DFT results

According to PBEsol+U, O$_{6}$TiY$_{3}$ (R3) has a magnetic moment of 0.1 μB per atom. According to LDA, GaRh$_{2}$U$_{2}$ (P4/mbm) has a magnetic moment of 0.3 μB per atom. At the OFR2 level, Cl$_{2}$CrH$_{4}$O$_{2}$ (C2/m) (spins up-up-down) shows a magnetic moment of 0.1 μB per atom. At the PBEsol+SOC level, C$_{2}$CoMn (Pm) shows a magnetic moment of 0.7 μB per atom. At the r²SCAN level, GdLa$_{6}$Se$_{8}$ (Fm$\bar{3}$m) shows a magnetic moment of 0.5 μB per atom. At the r²SCAN level, Cu$_{9}$FeTi$_{2}$ (P4/mmm) (on the lattice of Ti2FeNi9) (remark: doubtful) shows a magnetic moment of 0.5 μB per atom. According to HISS, Fe$_{4}$Ga$_{3}$Zn (R$\bar{3}$m) (-2.4% uniaxial strain along [1-100]) has a magnetic moment of 1.3 μB per atom. At the GGA-PBEsol level, FeKSe$_{2}$ (C2/c) shows a magnetic moment of 0.0 μB per atom. At the TPSS level, Pd$_{3}$V (Pm$\bar{3}$m) (+4.5% uniaxial strain along [001], other dimensions held) shows a magnetic moment of 0.3 μB per atom. At the r²SCAN level, Ba$_{2}$MgO$_{6}$Rh (Fm$\bar{3}$m) (remark: not the ground state) shows a magnetic moment of 0.3 μB per atom. According to TASK, CoTe$_{2}$Zn (P$\bar{4}$m2) has a magnetic moment of 0.0 μB per atom. At the TASK level, NNi$_{8}$ (Fm$\bar{3}$m) (spins alternating (001) planes) shows a magnetic moment of 0.5 μB per atom. At the r²SCAN level, Co$_{3}$Ti (Pm$\bar{3}$m) (on the lattice of ZrCo3) (remark: doubtful) shows a magnetic moment of 0.7 μB per atom. According to rev-vdW-DF2, S$_{10}$V$_{4}$Zr (P$\bar{3}$m1) (-3% biaxial strain in the (0001) plane) has a magnetic moment of 0.0 μB per atom. At the r²SCAN level, CrNi$_{6}$Sb (P4/mmm) (+0.8% uniaxial strain along [110]) shows a magnetic moment of 0.4 μB per atom. According to mTASK, Ac$_{2}$AlCrO$_{6}$ (P4/mmm) (remark: not the ground state) has a magnetic moment of 0.3 μB per atom. According to HSE, MgO$_{3}$V (Cmcm) (+2.4% biaxial strain in the (100) plane) has a magnetic moment of 0.2 μB per atom. According to GGA-PBEsol, Ge$_{2}$LaMnPt (I$\bar{4}$m2) has a magnetic moment of 0.0 μB per atom. At the r²SCAN level, Co$_{2}$HgRhSc$_{4}$ (R$\bar{3}$m) (+1.2% biaxial strain in the (0001) plane) shows a magnetic moment of 0.3 μB per atom. According to HSE, NpP (Pm-3m) has a magnetic moment of 2.0 μB per atom. At the r2SCAN+rVV10 level, S$_{10}$Sn$_{4}$V (P$\bar{3}$m1) shows a magnetic moment of 0.1 μB per atom. According to GGA-PBEsol, CrFe$_{9}$V$_{2}$ (P4/mmm) (remark: doubtful: it relaxed to a cell whose proportions differ from the given one's by over 8%) has a magnetic moment of 0.6 μB per atom. At the GGA-PBEsol level, FePtTa$_{3}$ (Cmme) (on the lattice of Ta3FeNi) shows a magnetic moment of 0.3 μB per atom. At the HSE level, Al$_{4}$CoCu$_{2}$ (R$\bar{3}$m) shows a magnetic moment of 0.3 μB per atom.